Calculated properties

Task: estimate the GFN1-xTB (tight binding) result for ZrSe2 (Pca21).
Answer: energy relative to the P21/c phase 1.74 meV atom⁻¹

Q: What does r²SCAN give for fluorite HfO2 (remark: doubtful: it includes the strain energy of another functional's geometry)?
A: The energy relative to the P21/c phase is 75.31 meV atom⁻¹.